DFT results

Li2Tl3NpSe6 (C2/m, no. 12)
functional: r2SCAN+rVV10
average Bader volume per Li atom: 4.1 Å³
average Bader volume per Tl atom: 26.3 Å³
average Bader volume per Np atom: 19.4 Å³
average Bader volume per Se atom: 32.7 Å³

Hf2AuAl3 (R-3m, no. 166)
functional: r²SCAN
average Bader volume per Hf atom: 16.8 Å³
average Bader volume per Au atom: 28.9 Å³
average Bader volume per Al atom: 13.7 Å³